Compound, Symmetry, Case, Functional, Remark, Result
zinc-blende AsGa, -, "Ir-on-Ga substitution (IrGa), defect conc. 1E20/cm³, charge 0", r²SCAN + T-matrix and Boltzmann transport, "this method missed its lab check; rough, as its electronic state depends on the k-points; rough, as its distortion may be an artifact of one k-point", lattice thermal conductivity at 300 K (free paths limited by boundaries to 20 nm) 5.11 W/(m K); lattice thermal conductivity at 300 K (free paths limited by boundaries to 100 nm) 8.68 W/(m K); lattice thermal conductivity at 300 K (free paths limited by boundaries to 1000 nm) 11.5 W/(m K)
zinc-blende InP, -, "P–Si defect pair (PIn–SiIn), charge +2, spin 1/2, about Cs symmetry, nucleus: P with 1 P at 2.25 Å and 3 In at 2.63 to 2.66 Å, 4.29 Å from the atom with the most spin", r²SCAN on HSE06 geometries, -, net spin on the atom (in its Voronoi cell) 0.076 electrons
AlLuSi, "Cmcm, #63", "(111) surface orientation, in-plane transport direction orthogonal to [1-10], no grain boundaries, purely diffuse surface scattering", r²SCAN + a Boltzmann size-effect model, not checked against measurements; its bulk resistivity comes from a calculation that missed its lab check, square-wire resistivity at 295 K (5 nm wide) 45.3 μΩ cm; square-wire resistivity at 295 K (10 nm wide) 29.1 μΩ cm; square-wire resistivity at 295 K (20 nm wide) 20.9 μΩ cm
the reaction Zr(cyclo[CCHCHCHCH])Cl3* → ZrCl3* + cyclo[CCHCHCHCH]* on Al-terminated D023-ZrAl3(110), -, -, r²SCAN+rVV10//rev-vdW-DF2, this method puts whole depositions too far uphill, reaction energy (each species adsorbed separately) 1.18 eV